compound; symmetry; case; method; remark; result
NaNiO2; Pmmn; (010) surface, 11.3 Å film; r2SCAN meta-GGA; doubtful: a missing or small moment may come from starting with too little spin, or none; WF 4.1 eV
orthorhombic CuAu5Ag2In6Sn2; #42; -; SG4; doubtful; average DOS within approximately ±0.4 eV of the Fermi level 0.325 states/eV per atom
hexagonal Sc3Pd2Zn3; #189; (10-10) surface, 17.9 Å film; HISS+SOC; -; theoretical energy gap 0.0 eV
monoclinic AgAu4In; #5; -; r2SCAN meta-GGA; -; "D_calc 15.44 g cm⁻³; mean distance to the closest neighbouring atom 2.893 Å; unit-cell edge length a 8.730 Å; unit cell dimension b 5.160 Å; c 5.755 Å; lattice angle β of the conventional cell 123.0 deg"
NbWIr3Co3; Amm2; Ru substituting for Ir (site 1 of 2), 1 in 12; r2SCAN meta-GGA; -; "average DOS within approximately ±0.4 eV of the Fermi level 0.588 states/eV per atom; spin polarisation in the vicinity of the Fermi level -26.17 %; total spin magnetic moment of the cell 11.12 μB; maximum site-projected spin moment 1.345 μB"
tetragonal Pt4Cu; #87; (110) surface, 8.6 Å film; HSE06 hybrid DFT; -; average DOS within approximately ±0.2 eV of the Fermi level 0.598 states/eV per atom
tetragonal Y2Ti2O5S2; #139; (101) surface, 7.4 Å film; HSE06 hybrid DFT; -; surface energy per unit area 1.0 J m⁻²
Cu3TaTe4; P-43m; Se substituting for Te, 1 in 16; PET-MAD-S 1.6 (machine-learned potential); -; ΔE_sub -0.5 eV
α-P3N5; C2/c; C substituting for N (site 2 of 3), 1 in 20; BLYP; doubtful: it includes the strain energy of another functional's geometry; ΔE_sub 3.1 eV
rhombohedral ordered Hg0.2Zn0.8S0.2Te0.8; #160; (11-20) surface, 6.4 Å film; HISS+SOC; -; valence band maximum below the vacuum level 5.9 eV
CuCdGaS3; Cm; -; PET-OMat-S (machine-learned potential); -; lowest Γ-point phonon frequency excluding acoustic modes (imaginary reported as negative) 56.23 cm-1
trigonal Rh5Te8; #164; -; HLE17; -; average DOS within approximately ±0.4 eV of the Fermi level 0.586 states/eV per atom
rhombohedral Sc2Ni3Cu3; #155; -; SCAN+rVV10; -; average DOS within approximately ±0.4 eV of the Fermi level 0.527 states/eV per atom
Ti5Pd; Cmmm; (100) surface, 6.6 Å film; r2SCAN+SOC; doubtful: it includes the strain energy of another functional's geometry; surface energy per unit area 1.9 J m⁻²
monoclinic Pb3Zn2S5; #12; -; r2SCAN meta-GGA; -; V/N 25 Å³ per atom
trigonal Th2N2S; #164; (11-20) surface, 4.0 Å film; DFT (PBEsol); -; electron affinity χ 2.4 eV